Formula; System; Theory; Remark; Quadrupole coupling C_Q of ¹⁷O [MHz]
amorphous phase of InGaZnO₄ (270 K/ps quench); O atom (bonded to 1 Ga and 3 Zn at 1.88 to 2.03 Å), defect-free, quenched sample 6; LAK on r2SCAN geometries; "such values missed their lab check; a learned potential made the glass"; 1.99